First-principles data

With PET-OMAD-S (machine-learned potential), we obtain for Cu2InAlS4 [I-42m, No. 121] (-1.5% strain applied along the [001] axis) a lowest ω_opt(Γ) (< 0 if imaginary) of 69.06 cm⁻¹.
Calculations on Mo2CSi [Pmm2, No. 25] with PET-MAD-S 1.6 (machine-learned potential) yield a lowest ω_opt(Γ) (< 0 if imaginary) of 134.8 cm⁻¹.
Calculations on In3AlN3Sb [P3m1, No. 156] with DFT-PBEsol yield a lowest ω_opt(Γ) (< 0 if imaginary) of 40.30 cm⁻¹.
Calculations on LaCu2B2C [I4/mmm, No. 139] with DFT-PBEsol yield a lowest ω_opt(Γ) (< 0 if imaginary) of 136.6 cm⁻¹.